1. amorphous In-Zn mixed oxide with a molar In-to-Zn ratio of 1:1, Zn atom (bonded to 4 O; 2.23 Å from the defect) at an O vacancy (charge +2; the missing O was bonded to 1 In and 3 Zn; nearest metals Zn at 1.9 Å, In at 2.1 Å, Zn at 2.2 Å, Zn at 3.1 Å and Zn at 3.2 Å): LAK on r²SCAN geometries (remark: such values missed their lab check; a learned potential made the glass) zinc-67 quadrupolar coupling C_Q 32.0 MHz
2. amorphous In-Zn mixed oxide with a molar In-to-Zn ratio of 2:1, Zn atom (bonded to 4 O at 1.91 to 2.05 Å), quenched structure 1, no defects: HSE06 on r²SCAN geometries (remark: such values missed their lab check; a learned potential made the glass) zinc-67 quadrupolar coupling C_Q 19.8 MHz